crystal  case  theory  remark  result
the gas-phase ion-pair formation e⁻ + LuMe2 → LuMe⁺ + CH3⁻ + e⁻  -  CCSD(T)//ωB97X-D3(BJ)  not checked against measurements  0 K thermochemical limit for the reaction 8.47 eV
O at the Σ17 (410)[001] symmetric tilt grain boundary in fcc Cu  interstitial, 1.26 solute atoms per nm²  LAK + Landauer transport  the same calculation in r2SCAN missed its lab check on pure metals' clean boundaries; may not be converged  impurity-induced excess boundary resistance (resistance × area) 0.138 fΩ m²; areal resistance 0.271 fΩ m²; mean electron reflectance 23.5 %; conductance per area from the Landauer formula 0.8665 ×10¹⁵ S/m²